Computed values

[HSE06] Zr₅TaAu₂ in P4̄m2, no. 115: formation energy = -0.29 eV per atom
[PBE0] MgVI₄ in R3̄m, no. 166, +2.4% uniaxial strain along [11-20] (remark: doubtful: the k-points may have missed a band edge, or a crossing of bands): computed band gap = 4.39 eV
[GFN1-xTB (tight binding)] GaAl2P2As in P3m1: volume = 21.9 Å³ per atom
[LDA] Ta₂Si in P3̄m1, no. 164, -3% biaxial strain in the (10-10) plane (remark: without LO-TO splitting): highest zone-center phonon frequency = 444 cm⁻¹
[AM05] AlB₃N₃As in Cm, no. 8, on the lattice of AlB3N3P: density of states within about 0.2 eV of the Fermi level = 0.138 states/eV per atom
[HSE06] Sn4Ge2Si3C3 in P1: computed band gap = 0.00 eV
[CHGNet 0.3.0 (machine-learned potential)] Pt₂AuAg₃ in P4/mmm, no. 123, at 3 GPa: lowest optical phonon at the zone centre (negative if imaginary) = 37.70 cm⁻¹
[DD-r2SCANH] Sn₃Pt₂S₈Se₂ in P3m1, no. 156, -1.5% uniaxial strain along [11-20]: computed smallest direct gap = 2.188 eV
[PBEsol+DMFT] Cu₂GeS₄ in I4̄2m, no. 121: largest lasting moment of a d shell in the paramagnet = 0.015 μB, largest instantaneous moment of a d shell = 0.348 μB, mass enhancement of the quasiparticles = 1.002
[HSE06] SrTiPd2Al in I-4m2: density of states within about 0.2 eV of the Fermi level = 0.901 states/eV per atom, elastic constant C11 = 60.90 GPa, elastic constant C12 = 104.0 GPa, elastic constant C13 = 63.75 GPa, elastic constant C33 = 102.3 GPa, elastic constant C44 = 20.15 GPa
[r²SCAN] Mg₂Zn₃CdS₂Se₄ in P1, no. 1, -4.5% biaxial strain in the (100) plane, other dimensions held: lowest optical phonon at the zone centre (negative if imaginary) = 41.61 cm⁻¹
[PET-MAD-S 1.6 (machine-learned potential)] CuSnPTe in R3m, no. 160, on the lattice of CuSnAsTe: lowest optical phonon at the zone centre (negative if imaginary) = 46.08 cm⁻¹
[r²SCAN] ZnHg4Te5 in R3m: volume = 34.1 Å³ per atom
[HSE06] CuZr₂Sb₃ in P4̄m2, no. 115: density of states within about 0.2 eV of the Fermi level = 0.297 states/eV per atom
[HSEsol] Rb₂Cu₂HfS₄ in C222, no. 21, +3% uniaxial strain along [001], other dimensions held: lowest optical phonon at the zone centre (negative if imaginary) = 45.58 cm⁻¹
[MACE-MPA-0 (machine-learned potential)] MoSiC₂ in Pmn2₁, no. 31: lowest optical phonon at the zone centre (negative if imaginary) = 111.3 cm⁻¹
[HSE06] Hf₂Pt₃Al in R3̄m, no. 166: bulk modulus = 213 GPa
[MN15] stannite-type Cu₂CdGeTe₄: volume = 28.5 Å³ per atom
[LDA] Mg2Y in I4/mmm: bulk modulus = 43 GPa
[N12] HfPdAl₂ in P4/mmm, no. 123, on the lattice of HfPdGa2: lowest optical phonon at the zone centre (negative if imaginary) = 138.4 cm⁻¹
[PET-OMAD-S (machine-learned potential)] Si₄GeSn₃ in R3m, no. 160, +2% biaxial strain in the (0001) plane: energy relative to the unstrained cell = 6.446 meV/atom, mean in-plane stress, positive in tension = 2.010 GPa
[r²SCAN] CaGeSe₂ in Pm, no. 6: hole mass (harmonic mean over directions) = 0.282 m_e
[PET-OMat-S (machine-learned potential)] Hf₃TiGe₂ in Fmm2, no. 42 (remark: without LO-TO splitting): highest zone-center phonon frequency = 265 cm⁻¹
[AK13] Mg2GaPN4 in Pmn21, +1.6% biaxial strain in the (001) plane: mean electronic relative permittivity = 4.131, long-wavelength refractive index (mean over directions) = 2.032